We ran MACE-MPA-0 (machine-learned potential) on a neutral V_O center (next to 1 Nb and 2 Zr) in NNbO₃Zr [P2₁] (24-atom supercell, referenced to the pure elements) and found that its formation energy is 4.88 eV.